Simulation summary

| formula | symmetry | system | theory | remark | result |
|---|---|---|---|---|---|
| niobium nitride (NbN) | P-6m2 | vacancy-mediated migration of sodium, substitutional on the Nb site, paired with a Nb vacancy, chemical potentials limited by the elemental phases or spontaneous vacancy formation, competing compounds neglected | RPBE on r²SCAN geometries | the same calculation in r2SCAN missed its lab check; a structure wasn't relaxed in its final electronic state; diffusion in real samples may be far faster | Q with thermal equilibrium vacancies (Nb-rich limit) 5.04 eV; Q with thermal equilibrium vacancies (N-rich limit) 3.13 eV |
| hafnium carbide (HfC) | Fm-3m | vacancy-mediated migration of osmium, substitutional on the Hf site, paired with a Hf vacancy, chemical potentials limited by the elemental phases or spontaneous vacancy formation, competing compounds neglected | PBEsol on r²SCAN geometries | the same calculation in r2SCAN missed its lab check; a lower path may be missing; diffusion in real samples may be far faster | Q with thermal equilibrium vacancies (Hf-rich limit) 12.38 eV; Q with thermal equilibrium vacancies (C-rich limit) 11.17 eV |
| OsAl | Pm-3m | vacancy-mediated migration of indium, substitutional on the Os site, paired with an Os vacancy, chemical potentials limited by the elemental phases or spontaneous vacancy formation, competing compounds neglected | r²SCAN | this method missed its lab check; an upper bound; diffusion in real samples may be far faster | Q with thermal equilibrium vacancies (Os-rich limit) 4.27 eV; Q with thermal equilibrium vacancies (Al-rich limit) 3.39 eV |
| Nb2N | P-31m | Zn migration by the vacancy mechanism, on Nb's site, paired with a vacancy of Nb, rich limits set by the pure elements or spontaneous vacancies, ignoring other compounds | optB86b-vdW on r²SCAN geometries | the same calculation in r2SCAN missed its lab check; diffusion in real samples may be far faster | Q with thermal equilibrium vacancies (Nb-rich limit) 5.95 eV; Q with thermal equilibrium vacancies (N-rich limit) 4.38 eV |
| niobium disilicide (NbSi2) | P6_222 | vacancy-mediated migration of platinum, substitutional on the Si site, paired with a Si vacancy, chemical potentials limited by the elemental phases or spontaneous vacancy formation, competing compounds neglected | optB86b-vdW on r²SCAN geometries | the same calculation in r2SCAN missed its lab check; diffusion in real samples may be far faster | Q with thermal equilibrium vacancies (Nb-rich limit) 2.16 eV; Q with thermal equilibrium vacancies (Si-rich limit) 2.95 eV |
| osmium (Os) | P6_3/mmc | vacancy-mediated migration of indium, occupying the Os lattice site, associated with a missing Os atom | PBEsol on r²SCAN geometries | the same calculation in r2SCAN missed its lab check on differences between solutes | activation energy of diffusion with equilibrium vacancies 6.06 eV; Ea for diffusion at constant cv 2.58 eV |
| hafnium (Hf) | P6_3/mmc | vacancy-mediated migration of osmium, occupying the Hf lattice site, associated with a missing Hf atom | optB86b-vdW on r²SCAN geometries | the same calculation in r2SCAN missed its lab check on differences between solutes | activation energy of diffusion with equilibrium vacancies 3.12 eV; Ea for diffusion at constant cv 0.80 eV |
| tantalum nitride (TaN) | P-62m | vacancy-mediated migration of gallium, substitutional on the Ta site, paired with a Ta vacancy, chemical potentials limited by the elemental phases or spontaneous vacancy formation, competing compounds neglected | PBEsol on r²SCAN geometries | the same calculation in r2SCAN missed its lab check; may not be converged with the cell's size; diffusion in real samples may be far faster | Q with thermal equilibrium vacancies (Ta-rich limit) 7.62 eV; Q with thermal equilibrium vacancies (N-rich limit) 4.93 eV |
| MoN | Pnma | Sc migration by the vacancy mechanism, on Mo's site, paired with a vacancy of Mo, axes b < c < a, rich limits set by the pure elements or spontaneous vacancies, ignoring other compounds | RPBE on r²SCAN geometries | the same calculation in r2SCAN missed its lab check; the perfect host can distort, which makes this less sure; a structure wasn't relaxed in its final electronic state; diffusion in real samples may be far faster | Q with thermal equilibrium vacancies (Mo-rich limit) 2.95 eV; Q with thermal equilibrium vacancies (N-rich limit) 2.51 eV |
| divanadium nitride (V2N) | P-31m | vacancy-mediated migration of iron, substitutional on the V site, paired with a V vacancy, chemical potentials limited by the elemental phases or spontaneous vacancy formation, competing compounds neglected | PBEsol on r²SCAN geometries | the same calculation in r2SCAN missed its lab check; diffusion in real samples may be far faster | Q with thermal equilibrium vacancies (V-rich limit) 5.12 eV; Q with thermal equilibrium vacancies (N-rich limit) 3.44 eV |
| titanium silicon carbide (Ti3SiC2) | P6_3/mmc | vacancy-mediated migration of sodium, occupying the Si lattice site, associated with a missing Si atom | RPBE on r²SCAN geometries | the same calculation in r2SCAN missed its lab check; diffusion in real samples may be far faster | activation energy for diffusion including the vacancy formation energy relative to bulk silicon 2.83 eV |
| ZrC | Fm-3m | Nb migration by the vacancy mechanism, on Zr's site, paired with a vacancy of Zr, rich limits set by the pure elements or spontaneous vacancies, ignoring other compounds | PBEsol on r²SCAN geometries | the same calculation in r2SCAN missed its lab check; a lower path may be missing; may be too low, as another hop didn't converge; diffusion in real samples may be far faster | Q with thermal equilibrium vacancies (Zr-rich limit) 12.18 eV; Q with thermal equilibrium vacancies (C-rich limit) 11.21 eV |
| zirconium nitride (ZrN) | Fm-3m | vacancy-mediated migration of osmium, substitutional on the N site, paired with a N vacancy, chemical potentials limited by the elemental phases or spontaneous vacancy formation, competing compounds neglected | RPBE on r²SCAN geometries | the same calculation in r2SCAN missed its lab check; diffusion in real samples may be far faster | Q with thermal equilibrium vacancies (Zr-rich limit) 2.89 eV; Q with thermal equilibrium vacancies (N-rich limit) 4.86 eV |
| Ti2CN | I4_1/amd | vacancy-mediated migration of lanthanum, ordered compound, not a random alloy, X_Ti–V_Ti pair (X = migrating atom) | r²SCAN | this method missed its lab check; diffusion in real samples may be far faster | activation energy for diffusion including the vacancy formation energy relative to bulk titanium 9.39 eV |
| pentatitanium trisilicide (Ti5Si3) | P6_3/mcm | vacancy-mediated migration of yttrium, substitutional on the Ti site, paired with a Ti vacancy, chemical potentials limited by the elemental phases or spontaneous vacancy formation, competing compounds neglected | optB86b-vdW on r²SCAN geometries | the same calculation in r2SCAN missed its lab check; an upper bound; diffusion in real samples may be far faster | Q with thermal equilibrium vacancies (Ti-rich limit) 5.52 eV; Q with thermal equilibrium vacancies (Si-rich limit) 4.28 eV |
| Al3Sc | Pm-3m | Os migration by the vacancy mechanism, on Al's site, paired with a vacancy of Al, rich limits set by the pure elements or spontaneous vacancies, ignoring other compounds | PBEsol on r²SCAN geometries | the same calculation in r2SCAN missed its lab check; diffusion in real samples may be far faster | Q with thermal equilibrium vacancies (Al-rich limit) 3.87 eV; Q with thermal equilibrium vacancies (Sc-rich limit) 3.24 eV |
| zirconium disilicide (ZrSi2) | Cmcm | vacancy-mediated migration of titanium, substitutional on the Zr site, bound to V_Zr, lattice parameters c < a < b, chemical-potential bounds set by elemental phases or spontaneous vacancies, no competing compounds | PBEsol on r²SCAN geometries | the same calculation in r2SCAN missed its lab check; diffusion in real samples may be far faster | Q with thermal equilibrium vacancies (Zr-rich limit) 8.78 eV; Q with thermal equilibrium vacancies (Si-rich limit) 6.50 eV |
| Mo3Al | Pm-3n | vacancy-mediated migration of niobium, substitutional on the Mo site, paired with a Mo vacancy, chemical potentials limited by the elemental phases or spontaneous vacancy formation, competing compounds neglected | r²SCAN | this method missed its lab check; an upper bound; diffusion in real samples may be far faster | Q with thermal equilibrium vacancies (Mo-rich limit) 6.85 eV; Q with thermal equilibrium vacancies (Al-rich limit) 6.50 eV |
| Ru2Al3 | I4/mmm | vacancy-mediated migration of molybdenum, substitutional on the Al site, paired with an Al vacancy, chemical potentials limited by the elemental phases or spontaneous vacancy formation, competing compounds neglected | optB86b-vdW on r²SCAN geometries | the same calculation in r2SCAN missed its lab check; diffusion in real samples may be far faster | Q with thermal equilibrium vacancies (Ru-rich limit) 2.64 eV; Q with thermal equilibrium vacancies (Al-rich limit) 3.76 eV |
| trimolybdenum silicide (Mo3Si) | Pm-3n | vacancy-mediated migration of iridium, substitutional on the Mo site, paired with a Mo vacancy, chemical potentials limited by the elemental phases or spontaneous vacancy formation, competing compounds neglected | r²SCAN | this method missed its lab check; an upper bound; diffusion in real samples may be far faster | Q with thermal equilibrium vacancies (Mo-rich limit) 4.39 eV; Q with thermal equilibrium vacancies (Si-rich limit) 3.95 eV |
| niobium trialuminide (NbAl3) | I4/mmm | vacancy-mediated migration of magnesium, substitutional on the Al site, paired with an Al vacancy, chemical potentials limited by the elemental phases or spontaneous vacancy formation, competing compounds neglected | optB86b-vdW on r²SCAN geometries | the same calculation in r2SCAN missed its lab check; diffusion in real samples may be far faster | Q with thermal equilibrium vacancies (Nb-rich limit) 2.60 eV; Q with thermal equilibrium vacancies (Al-rich limit) 3.16 eV |
| ZrB2 | P6/mmm | V migration by the vacancy mechanism, on Zr's site, paired with a vacancy of Zr, rich limits set by the pure elements or spontaneous vacancies, ignoring other compounds | r²SCAN | this method missed its lab check; may not be converged with the cell's size; diffusion in real samples may be far faster | Q with thermal equilibrium vacancies (Zr-rich limit) 10.46 eV; Q with thermal equilibrium vacancies (B-rich limit) 7.26 eV |
| NiSi | Pnma | Hf migration by the vacancy mechanism, on Ni's site, paired with a vacancy of Ni, axes b < a < c, rich limits set by the pure elements or spontaneous vacancies, ignoring other compounds | r²SCAN | this method missed its lab check; an upper bound; diffusion in real samples may be far faster | Q with thermal equilibrium vacancies (Ni-rich limit) 3.43 eV; Q with thermal equilibrium vacancies (Si-rich limit) 2.48 eV |
| hafnium nitride (HfN) | Fm-3m | vacancy-mediated migration of rhodium, substitutional on the N site, paired with a N vacancy, chemical potentials limited by the elemental phases or spontaneous vacancy formation, competing compounds neglected | PBEsol on r²SCAN geometries | the same calculation in r2SCAN missed its lab check; diffusion in real samples may be far faster | Q with thermal equilibrium vacancies (Hf-rich limit) 3.30 eV; Q with thermal equilibrium vacancies (N-rich limit) 5.20 eV |